Computed values

Calculations on Ti$_{13}$Se$_{10}$S$_{16}$ (P-3m1) with r2SCAN+rVV10 yield a net magnetic moment of 0.0 μB/atom.

With r²SCAN, we obtain for Pt5In3 (Cmmm) a net magnetic moment of 0.0 μB/atom.

With r2SCAN+rVV10, we obtain for RbSr$_3$N$_8$ (P4/nmm) a net magnetic moment of 0.0 μB/atom.

Calculations on Ni3In2Sb (P3m1) with r²SCAN yield a net magnetic moment of 0.0 μB/atom.